Within r2SCAN+rVV10, MgCaTe2 [R-3m] is found to have a principal component of the electric field gradient at the calcium site of -0.163 ×10²¹ V/m², a quadrupole asymmetry parameter for calcium of 0.00, a magnitude of e²qQ/h at the Ca site of 0.160 MHz, a position of the highest-frequency peak in the calcium NQR spectrum of 0.034 MHz, a principal component of the electric field gradient at the magnesium site of 0.117 ×10²¹ V/m² and a quadrupole asymmetry parameter for magnesium of 0.00.
Sn2Al3AgY3 [P-62m] was studied in r2SCAN, where its calculated energy band gap equals 0.00 eV.
ordered LiMg0.5Hg0.5I3 [R3] was studied in HSE06, where its calculated minimum direct energy gap equals 2.73 eV, its calculated band gap with SOC equals 2.43 eV and its calculated SOC-corrected minimum direct gap equals 2.43 eV.
C20H26CoF8N4O10 [P-1] was studied in r2SCAN+rVV10, where its net spin moment equals 0.04 μB per atom.
Al2Ru3Mn [Cmmm] was studied in r2SCAN, where its average interband dielectric loss factor ε″ over the 800–2500 nm band equals 41.
Ti3ON3 [I-43m] was studied in r2SCAN, where its density of states at the Fermi level equals 0.20 per eV per atom.
Within r2SCAN, Pr2(HPO3)3·H2O [P21/c] (remark: 4f levels left out) is found to have a pressure coefficient of the band gap dE_g/dP of 27.2 meV/GPa, a calculated band-gap deformation potential dE_g/d ln V of -1.39 eV, a calculated aV (lowest direct gap) of -1.41 eV and a K of 51.2 GPa.
Within r2SCAN with spin–orbit coupling, ZrS2Cl2 [C2/m] is found to have a spin splitting ΔEVB of 0.00 meV, a valence-band spin-splitting coefficient α of 0.00 eV Å, a spin splitting of the conduction band of 0.00 meV and a coefficient α of the linear-in-k spin splitting in the conduction band of 0.00 eV Å.
Within r2SCAN+U, MnV2O6 [C2/c] is found to have a hole effective density of states (Nv) at 300 K of 2e+20 per cm³, an E(VB) − E(VB−1) in the spin channel of the valence-band maximum of 0.01 eV and a depth of the opposite-spin valence-band top below the VBM of 1.59 eV.
Within r2SCAN, GaIr2Ca2 [C2/c] is found to have a ρλ along the worst axis of 30.1 ×10⁻¹⁶ Ω m².
Sr2ScSnO6 [Fm-3m] was studied in r2SCAN, where its reflectivity for light of wavelength 450 nm equals 7 %, its reflectivity for light of wavelength 550 nm equals 5 %, its reflectivity for light of wavelength 633 nm equals 3 % and its reflectivity for light of wavelength 650 nm equals 2 %.
Within r2SCAN+rVV10, Sn3HgSbAs [P21/m] is found to have a mercury 5d density of states at the Fermi energy per eV per mercury atom of 0.018, a tin 5s density of states at the Fermi energy per eV per tin atom of 0.065, a tin 5p density of states at the Fermi energy per eV per tin atom of 0.43, an antimony 5s density of states at the Fermi energy per eV per antimony atom of 0.058, an antimony 5p density of states at the Fermi energy per eV per antimony atom of 0.38 and an arsenic 4s density of states at the Fermi energy per eV per arsenic atom of 0.065.
C11H11NO5 [P-1] was studied in r2SCAN+rVV10, where its mean atoms-in-molecules (AIM) charge on C equals 0.24 e, its mean atoms-in-molecules (AIM) charge on H equals 0.14 e, its mean atoms-in-molecules (AIM) charge on O equals -0.91 e and its mean atoms-in-molecules (AIM) charge on N equals 0.35 e.
Within r2SCAN+rVV10, Y7OsBr12 [R-3] is found to have a saturation magnetic polarisation Js of 0.019 T and a Fermi-level spin polarization of -98 %.
C6H26N4O10S2 [P-1] was studied in r2SCAN+rVV10, where its mean Bader atomic volume of carbon equals 8.0 Å^3, its mean Bader atomic volume of hydrogen equals 3.9 Å^3, its mean Bader atomic volume of oxygen equals 17.6 Å^3, its mean Bader atomic volume of nitrogen equals 11.8 Å^3 and its mean Bader atomic volume of sulfur equals 3.6 Å^3.
Zr2Ni2InBi [I-42d] was studied in r2SCAN, where its mean atoms-in-molecules (AIM) charge on Zr equals 1.52 e, its mean atoms-in-molecules (AIM) charge on Ni equals -1.09 e, its mean atoms-in-molecules (AIM) charge on In equals -0.29 e and its mean atoms-in-molecules (AIM) charge on Bi equals -0.57 e.